First-principles data

## a-InGaZnO4 (cooling rate 3 K/ps), O atom (bonded to 3 In and 1 Zn; 3.84 Å from the defect) at interstitial H (charge +1; as a hydroxyl; nearest metals Ga at 2.3 Å, Ga at 2.7 Å, In at 2.8 Å, Zn at 2.9 Å and In at 3.0 Å)
LAK on r2SCAN geometries results
remark: such values missed their lab check; a learned potential made the glass; includes a lasting rearrangement of the glass; the sign means little, as η is near 1
quadrupole coupling C_Q of ¹⁷O: -1.30 MHz

## substitutional W at a top-layer Si site of the Si-terminated CoSi2(111) surface, W displaced from the lattice site after relaxation
rev-vdW-DF2 results
remark: this method missed its lab check on pure metals; the thin clean slab is slightly more stable with its upper planes slid
substitution energy (W taken from solid W, Si returned to solid Si): 1.45 eV
segregation energy (from the like site 6.1 Å deep, negative if this site is favored): 0.62 eV

## RhSi (space group P213), Si on Rh's site paired with interstitial Rh, lowest such form found
r2SCAN + dilute-defect thermodynamics with r2SCAN vibrations results
remark: not checked against measurements
log10 of the equilibrium concentration per lattice site at 400 °C (stoichiometric crystal): -33.4
log10 of the equilibrium concentration per lattice site at 400 °C (0.2 at.% excess Rh): -38.8
log10 of the equilibrium concentration per lattice site at 400 °C (0.2 at.% excess Si): -27.9

## polar orthorhombic (Pca21) Hf0.5Zr0.5O2 with Ce on 18.8% of the cation sites, stress-free, one quasi-random Hf13Zr13Ce6O64 cell
DFT (LDA) results
mean static permittivity (at fixed strain): 27.7
static permittivity along the long axis a (at fixed strain): 23.2
static permittivity along b (at fixed strain): 28.2
static permittivity along the polar axis c (at fixed strain): 31.8

## diamond (C), point defect La(C), q = +1
DFT-r2SCAN results
displacement of La from the lattice site: 0.33 Å

## Bi-doped rutile TiO2 with 2 Bi replacing Ti and 1 O vacancy per 12 formula units, most stable ordering identified (P1), optimized at zero stress, undistorted rutile axes labeled so that a ≤ b
DFT (LDA) results
remark: not checked against measurements; the rutile cell is partly reconstructed; the rutile cell can't hold a distortion that may lower it
lattice constant a: 4.542 Å
lattice constant b: 4.623 Å
lattice constant c: 3.116 Å
volume per formula unit: 32.51 Å³
largest deviation of a cell angle from 90°: 4.3 degrees

## process Si(CH3)(OSiH3)3 + HF → SiF(CH3)(OSiH3)2 + SiH3(OH) in the aqueous phase, pure water as a continuum only, non-dissociated solutes at 1 mol/L
PBE0-D3(BJ)/SMD//B3LYP-D4 results
remark: checked against only a few measurements; the continuum hydrates HF too weakly
Gibbs energy of reaction at 25 °C: -27.9 kJ/mol

## gaseous CCl3Br⁺, doublet, in loosely held pieces, cation of: bromotrichloromethane
ωB97X-D3(BJ) results
shortest C-Cl distance: 1.639 Å
C-Br distance: 3.463 Å